Computed values

[PBE] Ag3In3Sb2 [Pmm2], at 4 GPa: V/N = 23 Å³ per atom